Simulation summary

Q: What does r²SCAN give for ZrAgNaS$_{3}$ (space group P2$_{1}$/m, monoclinic)?
A: The distance between the nearest zirconium and sulfur atoms is 2.47 Å, the distance between the nearest silver and sulfur atoms is 2.48 Å and the distance between the nearest sodium and sulfur atoms is 2.76 Å.